PET-OMAD-S (machine-learned potential) predicts that Mo$_3$TaTi$_2$ [Cmmm, No. 65] (remark: without LO-TO splitting) has a highest Γ-point phonon frequency of 235 cm⁻¹.